formula; system; method; remark; length of the new N-H bond in the product [Å]
OH/NH-terminated β-Si₃N₄(0001) (6.0 OH/nm², 6.0 NH/nm²); "etch step (*N)SiF3 + HF(g) + H2O(g) → *NH + H2O(g) + SiF4(g) (HF breaking the last Si-N back bond, with H2O as the proton's relay; once the site has reacted with 2 HF), 1.50 nm² cell"; r²SCAN+rVV10; the surface is metastable, as it has a lower form; 1.02
clean TiN(100); "etch step *NH + HCl(g) → Cl (on 1 Ti) + *NH-H (HCl splitting its H-Cl bond; once the site has reacted with 1 HCl), 1.16 nm² cell"; r²SCAN+rVV10; -; 1.05